When an isolated pair of neutral Cr and Ru atoms (lowest electronic state found, relative to the separate atoms) is calculated with scalar-relativistic PBE0 (remark: not checked against measurements), the V(r = 0.6 Å) is 970.9 eV, the V(r = 0.7 Å) is 529.1 eV, the V(r = 0.8 Å) is 294.2 eV, the V(r = 0.9 Å) is 169.2 eV, the V(r = 1 Å) is 99.13 eV and the V(r = 1.1 Å) is 57.85 eV.
We ran scalar-relativistic PBE0 on the silicon–chromium neutral-atom pair in isolation (lowest-lying state found, measured from the free-atom dissociation limit) (remark: not checked against measurements) and found that its V(r = 1 Å) is 63.72 eV, its V(r = 1.1 Å) is 39.83 eV, its V(r = 1.2 Å) is 25.01 eV, its V(r = 1.3 Å) is 15.75 eV, its V(r = 1.4 Å) is 9.842 eV and its V(r = 1.5 Å) is 5.953 eV.
When the chlorine–tungsten neutral-atom pair in isolation (lowest-lying state found, measured from the free-atom dissociation limit) is calculated with scalar-relativistic Hartree-Fock (remark: not checked against measurements; lacks spin-orbit coupling, which matters here), the V(r = 1.6 Å) is 9.234 eV, the V(r = 1.8 Å) is 1.730 eV and the V(r = 2 Å) is -1.545 eV.
When the chlorine–iodine neutral-atom pair in isolation (lowest-lying state found, measured from the free-atom dissociation limit) is calculated with scalar-relativistic CCSD(T) (remark: not checked against measurements), the V(r = 1.5 Å) is 19.98 eV, the V(r = 1.6 Å) is 11.78 eV, the V(r = 1.8 Å) is 2.785 eV, the V(r = 2 Å) is -0.886 eV and the V(r = 2.2 Å) is -2.108 eV.
When the phosphorus–rhenium neutral-atom pair in isolation (lowest-lying state found, measured from the free-atom dissociation limit) is calculated with scalar-relativistic CCSD(T) (remark: not checked against measurements; lacks spin-orbit coupling, which matters here), the V(r = 1.5 Å) is 9.378 eV, the V(r = 1.6 Å) is 3.904 eV, the V(r = 1.8 Å) is -1.500 eV and the V(r = 2 Å) is -2.920 eV.
When an isolated pair of neutral Zn and Hg atoms (lowest electronic state found, relative to the separate atoms) is calculated with scalar-relativistic Hartree-Fock (remark: not checked against measurements), the V(r = 2.4 Å) is 1.175 eV, the V(r = 2.6 Å) is 0.711 eV and the V(r = 2.8 Å) is 0.451 eV.
We ran scalar-relativistic CCSD(T) on an isolated pair of neutral K and Nb atoms (lowest electronic state found, relative to the separate atoms) (remark: not checked against measurements) and found that its V(r = 0.8 Å) is 318.6 eV, its V(r = 0.9 Å) is 200.2 eV, its V(r = 1 Å) is 129.7 eV, its V(r = 1.1 Å) is 86.73 eV, its V(r = 1.2 Å) is 58.21 eV and its V(r = 1.3 Å) is 39.48 eV.
When the iron–tungsten neutral-atom pair in isolation (lowest-lying state found, measured from the free-atom dissociation limit) is calculated with scalar-relativistic MP2 (remark: not checked against measurements), the V(r = 0.9 Å) is 209.7 eV.
When the boron–manganese neutral-atom pair in isolation (lowest-lying state found, measured from the free-atom dissociation limit) is calculated with scalar-relativistic CCSD(T) (remark: not checked against measurements; less sure, as one determinant describes the pair poorly), the V(r = 0.9 Å) is 31.00 eV and the V(r = 1.5 Å) is 0.666 eV.
When the lutetium–thallium neutral-atom pair in isolation (lowest-lying state found, measured from the free-atom dissociation limit) is calculated with scalar-relativistic ωB97M-V (remark: not checked against measurements; lacks spin-orbit coupling, which matters here), the V(r = 1.2 Å) is 133.3 eV, the V(r = 1.3 Å) is 88.61 eV, the V(r = 1.4 Å) is 59.65 eV, the V(r = 1.5 Å) is 40.28 eV, the V(r = 1.6 Å) is 27.29 eV and the V(r = 1.8 Å) is 12.40 eV.
When the rubidium–hafnium neutral-atom pair in isolation (lowest-lying state found, measured from the free-atom dissociation limit) is calculated with scalar-relativistic CCSD(T) (remark: not checked against measurements), the V(r = 1 Å) is 222.9 eV.
We ran scalar-relativistic ωB97M-V on an isolated pair of neutral Cl and Ar atoms (lowest electronic state found, relative to the separate atoms) (remark: not checked against measurements) and found that its V(r = 2.8 Å) is 0.040 eV and its V(r = 3 Å) is -0.007 eV.
We ran scalar-relativistic r2SCAN on the titanium–germanium neutral-atom pair in isolation (lowest-lying state found, measured from the free-atom dissociation limit) (remark: not checked against measurements) and found that its V(r = 0.25 Å) is 7669.7 eV, its V(r = 0.3 Å) is 4973.4 eV, its V(r = 0.35 Å) is 3412.8 eV, its V(r = 0.4 Å) is 2439.3 eV, its V(r = 0.45 Å) is 1712.3 eV and its V(r = 0.5 Å) is 1214.8 eV.
When an isolated pair of neutral P atoms (lowest electronic state found, relative to the separate atoms) is calculated with scalar-relativistic CCSD(T) (remark: not checked against measurements), the V(r = 1.5 Å) is 0.659 eV, the V(r = 1.6 Å) is -2.202 eV and the V(r = 1.8 Å) is -4.522 eV.
We ran scalar-relativistic PBE0 on an isolated pair of neutral Li and Zr atoms (lowest electronic state found, relative to the separate atoms) (remark: not checked against measurements) and found that its V(r = 0.35 Å) is 767.7 eV, its V(r = 0.4 Å) is 554.0 eV, its V(r = 0.45 Å) is 404.9 eV, its V(r = 0.5 Å) is 300.7 eV, its V(r = 0.6 Å) is 175.1 eV and its V(r = 0.7 Å) is 108.8 eV.
We ran scalar-relativistic CCSD(T) on an isolated pair of neutral Fe and Br atoms (lowest electronic state found, relative to the separate atoms) (remark: not checked against measurements) and found that its V(r = 1.5 Å) is 8.785 eV and its V(r = 1.6 Å) is 4.322 eV.
We ran scalar-relativistic CCSD(T) on the xenon–tantalum neutral-atom pair in isolation (lowest-lying state found, measured from the free-atom dissociation limit) (remark: not checked against measurements) and found that its V(r = 0.6 Å) is 2289.9 eV, its V(r = 0.7 Å) is 1313.8 eV, its V(r = 0.8 Å) is 781.8 eV, its V(r = 0.9 Å) is 488.2 eV, its V(r = 1 Å) is 316.4 eV and its V(r = 1.1 Å) is 209.3 eV.
When the zinc–bismuth neutral-atom pair in isolation (lowest-lying state found, measured from the free-atom dissociation limit) is calculated with scalar-relativistic LDA (remark: not checked against measurements; lacks spin-orbit coupling, which matters here), the V(r = 1.8 Å) is 4.886 eV, the V(r = 2 Å) is 1.332 eV, the V(r = 2.2 Å) is -0.062 eV, the V(r = 2.4 Å) is -0.466 eV, the V(r = 2.6 Å) is -0.532 eV and the V(r = 2.8 Å) is -0.577 eV.
We ran scalar-relativistic PBE0 on the selenium–indium neutral-atom pair in isolation (lowest-lying state found, measured from the free-atom dissociation limit) (remark: not checked against measurements) and found that its V(r = 0.3 Å) is 10027.2 eV, its V(r = 0.35 Å) is 6773.3 eV, its V(r = 0.45 Å) is 3384.9 eV, its V(r = 0.5 Å) is 2425.5 eV, its V(r = 0.6 Å) is 1354.2 eV and its V(r = 0.7 Å) is 812.4 eV.
We ran scalar-relativistic CCSD(T) on the lanthanum–bismuth neutral-atom pair in isolation (lowest-lying state found, measured from the free-atom dissociation limit) (remark: not checked against measurements) and found that its V(r = 0.45 Å) is 6871.2 eV, its V(r = 0.5 Å) is 5000.1 eV, its V(r = 0.6 Å) is 2754.8 eV, its V(r = 0.7 Å) is 1603.5 eV, its V(r = 0.8 Å) is 986.8 eV and its V(r = 0.9 Å) is 622.6 eV.
We ran scalar-relativistic r2SCAN on the iron–technetium neutral-atom pair in isolation (lowest-lying state found, measured from the free-atom dissociation limit) (remark: not checked against measurements) and found that its V(r = 0.6 Å) is 987.9 eV, its V(r = 0.7 Å) is 530.3 eV and its V(r = 0.8 Å) is 293.8 eV.
We ran scalar-relativistic PBE0 on the indium–bismuth neutral-atom pair in isolation (lowest-lying state found, measured from the free-atom dissociation limit) (remark: not checked against measurements; lacks spin-orbit coupling, which matters here) and found that its V(r = 1.2 Å) is 146.1 eV, its V(r = 1.3 Å) is 94.36 eV, its V(r = 1.4 Å) is 61.35 eV, its V(r = 1.5 Å) is 40.03 eV, its V(r = 1.6 Å) is 26.10 eV and its V(r = 1.8 Å) is 10.76 eV.
We ran scalar-relativistic ωB97M-V on the nitrogen–neon neutral-atom pair in isolation (lowest-lying state found, measured from the free-atom dissociation limit) (remark: not checked against measurements) and found that its V(r = 0.07 Å) is 9171.3 eV, its V(r = 0.1 Å) is 5468.3 eV, its V(r = 0.125 Å) is 3837.4 eV, its V(r = 0.15 Å) is 2818.5 eV, its V(r = 0.2 Å) is 1684.7 eV and its V(r = 0.25 Å) is 1113.7 eV.
We ran scalar-relativistic Hartree-Fock on the aluminum–zirconium neutral-atom pair in isolation (lowest-lying state found, measured from the free-atom dissociation limit) (remark: not checked against measurements) and found that its V(r = 1.8 Å) is 5.395 eV, its V(r = 2 Å) is 2.046 eV, its V(r = 2.2 Å) is 0.299 eV and its V(r = 2.4 Å) is -0.524 eV.
When the argon–strontium neutral-atom pair in isolation (lowest-lying state found, measured from the free-atom dissociation limit) is calculated with scalar-relativistic ωB97M-V (remark: not checked against measurements), the V(r = 2 Å) is 4.911 eV, the V(r = 2.2 Å) is 2.523 eV, the V(r = 2.4 Å) is 1.340 eV, the V(r = 2.6 Å) is 0.758 eV, the V(r = 2.8 Å) is 0.462 eV and the V(r = 3 Å) is 0.299 eV.
When the phosphorus–argon neutral-atom pair in isolation (lowest-lying state found, measured from the free-atom dissociation limit) is calculated with scalar-relativistic r2SCAN (remark: not checked against measurements), the V(r = 0.15 Å) is 9680.5 eV, the V(r = 0.2 Å) is 5570.9 eV, the V(r = 0.25 Å) is 3512.3 eV, the V(r = 0.3 Å) is 2400.5 eV, the V(r = 0.35 Å) is 1740.9 eV and the V(r = 0.4 Å) is 1243.4 eV.
We ran scalar-relativistic PBE0 on the strontium–thallium neutral-atom pair in isolation (lowest-lying state found, measured from the free-atom dissociation limit) (remark: not checked against measurements; lacks spin-orbit coupling, which matters here) and found that its V(r = 1.1 Å) is 178.7 eV, its V(r = 1.2 Å) is 119.3 eV, its V(r = 1.3 Å) is 81.25 eV, its V(r = 1.4 Å) is 56.21 eV, its V(r = 1.5 Å) is 39.39 eV and its V(r = 1.6 Å) is 27.77 eV.
When the helium–nickel neutral-atom pair in isolation (lowest-lying state found, measured from the free-atom dissociation limit) is calculated with scalar-relativistic PBE0 (remark: not checked against measurements), the V(r = 0.25 Å) is 762.4 eV, the V(r = 0.3 Å) is 490.3 eV, the V(r = 0.35 Å) is 327.1 eV, the V(r = 0.4 Å) is 225.7 eV, the V(r = 0.45 Å) is 160.5 eV and the V(r = 0.5 Å) is 117.2 eV.
We ran scalar-relativistic ωB97M-V on the arsenic–lead neutral-atom pair in isolation (lowest-lying state found, measured from the free-atom dissociation limit) (remark: not checked against measurements) and found that its V(r = 0.35 Å) is 9312.6 eV, its V(r = 0.4 Å) is 6434.9 eV, its V(r = 0.45 Å) is 4549.6 eV, its V(r = 0.5 Å) is 3244.4 eV, its V(r = 0.6 Å) is 1730.8 eV and its V(r = 0.7 Å) is 999.3 eV.
When the lithium–lutetium neutral-atom pair in isolation (lowest-lying state found, measured from the free-atom dissociation limit) is calculated with scalar-relativistic Hartree-Fock (remark: not checked against measurements), the V(r = 0.4 Å) is 671.0 eV, the V(r = 0.45 Å) is 481.9 eV, the V(r = 0.5 Å) is 352.6 eV, the V(r = 0.6 Å) is 200.2 eV, the V(r = 0.7 Å) is 122.5 eV and the V(r = 0.8 Å) is 79.02 eV.
When the sulfur–bromine neutral-atom pair in isolation (lowest-lying state found, measured from the free-atom dissociation limit) is calculated with scalar-relativistic MP2 (remark: not checked against measurements), the V(r = 1.5 Å) is 8.282 eV, the V(r = 1.6 Å) is 3.651 eV, the V(r = 1.8 Å) is -0.947 eV and the V(r = 2 Å) is -2.365 eV.
When the lanthanum–platinum neutral-atom pair in isolation (lowest-lying state found, measured from the free-atom dissociation limit) is calculated with scalar-relativistic Hartree-Fock (remark: not checked against measurements), the V(r = 0.9 Å) is 550.2 eV, the V(r = 1 Å) is 340.8 eV and the V(r = 1.1 Å) is 211.7 eV.